Calculated properties

Q: What does r2SCAN shifted to the HSE06 gap give for orthorhombic Al1 F8 Mg2 Na1 (space group Cmmm, orthorhombic)?
A: The index of refraction for a-polarized light (589 nm) is 1.37, the refractive index at 589 nm for light polarized along b is 1.36 and the nc(589 nm) is 1.37.

Task: estimate the DFT (r2SCAN) result for KZnB3O6 (space group P-1).
Answer: r2SCAN-calculated gap in the absence of spin-orbit effects 5.13 eV

Q: What does DFT (r2SCAN) give for orthorhombic Ir1 Nb1 Pt1 W1 (space group Pmmm, orthorhombic) (remark: metallic, and in good metals electrons carry most of the heat)?
A: The bulk/shear modulus ratio is 1.83, the longitudinal sound velocity is 5.42 km s⁻¹, the S-wave velocity VS is 3.05 km s⁻¹, the mean sound velocity vm is 3.39 km s⁻¹, the characteristic Debye temperature Θ is 405 K and the minimum lattice contribution to the thermal conductivity is 1.0 W m-1 K-1.

Q: What does r2SCAN+rVV10 give for trigonal Al2 Cl8 Ga1 Tl1 (space group P-3m1, trigonal)?
A: The volume per atom is 33.6 Å³ per atom.